DFT results

## TiMoS2SeTe (space group Pm)
rVV10 results
remark: doubtful: the cell and its end members may not have kept one structure
energy of mixing from Mo2S2SeTe and Ti2S2SeTe in the Pm structure: 30.95 meV/atom